DFT results

Task: estimate the revTPSS result for A15 Mo3Pt.
Answer: energy of formation -0.11 eV/atom

Task: estimate the r2SCAN meta-GGA result for monoclinic La3MnRuS7 (P21, No. 4).
Answer: net moment 0.00 μB/atom

Task: estimate the r2SCAN+rVV10 result for a (110)-oriented surface of zinc-blende indium(III) arsenide.
Answer: surface energy 0.69 J/m2
As measured, it has a surface energy of 0.43 J/m² (single crystal, (110) face, indentation).

Q: What does HSE06 hybrid DFT give for Bi3AsTe6 (R3m)?
A: The volume is 34.3 Å³/atom.